Calculated properties

CrV2B6 (P6/mmm, no. 191); DFT (PBEsol); mean atomic volume 7.6 Å³/atom
tribarium tungstate (Ba3WO6) (C2/m, no. 12), O-site As (As_O) (3-fold site), 1 out of 24; DFT (PBEsol); total magnetization of the cell 1 Bohr magnetons; maximum spin magnetic moment on a single atom 0.461 Bohr magnetons